{"compound": "Sc₂Zr₂Fe₂Si₃Ge", "space_group": "Cm, #8", "method": "HSE12s", "volume per atom [Å³/atom]": 16.1}